First-principles data

Cu₅Te₂F in P1; r2SCAN+rVV10; cell volume per atom 17.1 Å^3/atom
FeAl₂B₂ in P4/mbm; r²SCAN; cell volume per atom 9.5 Å^3/atom